* SiHCl* → SiCl* + H* on Co/Si-terminated CoSi(100): rev-vdW-DF2 (remark: not checked against measurements) reaction energy with each species adsorbed separately 0.07 eV
* gas-phase reaction Ir(EtCp)(cod) → Ir(EtCp) + cod, cod: 1,5-cyclooctadiene: ωB97M(2)//PBE0-D3(BJ) (remark: not checked against measurements) reaction enthalpy for bond cleavage at 298 K 534.1 kJ mol⁻¹
* a-HfO2 with a surface OH coverage of 6.7 per nm², reaction [I]* + HfCl4 → Cl* + [I]HfCl3* at a full inhibitor layer of iodoethane (bound by EtI → C2H5* + I*; 1.7 per nm²), less one molecule per cell,, 1.19 nm² cell, gas at 10 Pa: transition-state theory on r2SCAN+rVV10 (remark: not checked against measurements; one patch of a glass that a learned potential made; with estimated vibrations) log10 of the first-order pre-exponential factor for reaction of the adsorbed species in s⁻¹ at 250 °C 13.1, base-10 logarithm of the unimolecular rate constant from the adsorbed state in s⁻¹ at 250 °C -7.6
* CuCp adsorbed on Al-terminated θ-CuAl2(001): optB88-vdW//rev-vdW-DF2 (remark: the same calculation in rev-vdW-DF2 missed its lab check) formation energy (reference species: Cu(s), CH4(g), H2(g)) 5.25 eV
* first-order saddle point on the gas-phase ligand-exchange pathway from MoOCl3 + BH3 to MoH(O)Cl2 + BH2Cl, doublet path, step 2 of 2: ωB97X-D3(BJ) net spin population on the first reactant fragment 0.97
* Re (single atom) / free-standing pristine 1L 1H-MoTe2: r2SCAN+rVV10 (remark: this method missed its lab check) formation energy at the most stable site, referenced to bulk Re 2.88 eV, saddle-point energy for Re permeation through the sheet, relative to bulk Re 6.49 eV
* InGaZnO4 (amorphous, quench rate = 270 K/ps), O atom (bonded to 3 In and 1 Ga; 3.56 Å from the defect) at interstitial H (charge -1; as a hydroxyl; nearest metals Ga at 2.4 Å, In at 2.5 Å, Zn at 2.6 Å, In at 2.7 Å and Zn at 2.7 Å): DFT-r2SCAN (remark: such values missed their lab check; a learned potential made the glass; it may ionize in a larger cell; metals trap two of the electrons, and in HSE06 such forms are almost never as stable as charge +1; includes a lasting rearrangement of the glass) ¹⁷O QCC (C_Q) -2.91 MHz, EFG asymmetry parameter η 0.32
* otherwise H-terminated Ge(001)-(2×1), reaction SiH2Cl2(g) → SiH2Cl* + Cl* (dissociative adsorption; SiH2Cl goes to the Ge atom and Cl to the Sn atom) at the two atoms of one dimer (bare Ge and bare Sn), 2.56 nm² cell: r2SCAN+rVV10 (remark: this method missed its lab check on barriers; a barrierless path may exist) activation barrier relative to the adsorbed state 0.55 eV, transition state energy with respect to the isolated reactants 0.11 eV, reverse reaction barrier 1.55 eV, overall energy barrier (largest rise from any state to a later one) 0.55 eV